Computed values

formula, space group, system, method, remark, result
orthorhombic Ge3PbSi, No. 44, "+3% [010] uniaxial strain, lateral dimensions fixed", mBEEF, -, D(E) averaged from about 0.2 eV below to about 0.2 eV above E_F 0.075 states/eV per atom
L21 Co2MnTi, -, fixed MnCo2Sn cell, DFT (LDA), -, D(E) averaged from about 0.2 eV below to about 0.2 eV above E_F 0.648 states/eV per atom; average Fermi velocity 2.513 10⁵ m/s; DOS spin polarization near E_F 29.87 %; largest atomic spin magnetic moment 2.964 μ_B
tetragonal Hg2La3, No. 139, -, DFT-HSE06, without LO-TO splitting, ω_max(Γ) 94 cm-1
hcp silver, No. 194, +2.25% shear deformation between [0001] and [11-20], PET-OMat-S (machine-learned potential), -, minimum optical phonon frequency ω_min at the Γ point (imaginary modes negative) 62.23 cm-1
Mg2RhAu4, I4/mmm, -, HSEsol, -, D(E) averaged from about 0.2 eV below to about 0.2 eV above E_F 0.247 states/eV per atom
rhombohedral Al2Mg3Se6, No. 146, -, DFT-r2SCAN, -, average electron effective mass 0.26 mₑ
monoclinic As4Se5, No. 11, under 1.5 GPa, DFT (LDA), -, mean atomic volume 23.8 A^3/atom
orthorhombic CS2 (carbon disulfide), No. 64, -, rVV10, -, calculated energy gap 2.67 eV
monoclinic Ba3P2Sb2SrZn2, No. 6, -, DFT (LDA), doubtful: it includes the strain energy of another functional's geometry, E_f -0.89 eV per atom
cubic FeGa, No. 221, -, DFT-HSE06, -, D(E) averaged from about 0.2 eV below to about 0.2 eV above E_F 0.653 states/eV per atom; DOS spin polarization near E_F -63.15 %; c11 -348.5 GPa; c12 251.5 GPa; c44 -372.9 GPa; largest atomic spin magnetic moment 3.093 μ_B
chalcopyrite zinc silicon phosphide, -, under 5 GPa, MACE-MPA-0 (machine-learned potential), -, mean atomic volume 18.7 A^3/atom
FeNi5, P4/mmm, -, DFT-PBEsol, -, D(E) averaged from about 0.2 eV below to about 0.2 eV above E_F 1.282 states/eV per atom; DOS spin polarization near E_F -70.17 %; Voigt–Reuss–Hill shear modulus 105.9 GPa; E_Hill 274.2 GPa; c11 400.6 GPa; c12 81.92 GPa
tetragonal Cs3FO4, No. 139, -, SevenNet-l3i5 (machine-learned potential), -, c44 5.18 GPa; Hill-averaged Poisson ratio 0.272; polycrystalline longitudinal sound velocity 2.580 km/s; aggregate shear-wave velocity V_S 1.444 km/s; Debye characteristic temperature from elastic data 161.4 K
MgCdZn4Se2Te4, C222, +3.6% shear strain between [100] and [010], DFT-HSE06, -, calculated E_g (direct) 2.009 eV
Ti2Ge, P4/nmm, -, r²SCAN+SOC, -, mean atomic volume 16.2 A^3/atom
orthorhombic AuKSe2Zn, No. 67, -, DFT-r2SCAN, -, E_f -0.82 eV per atom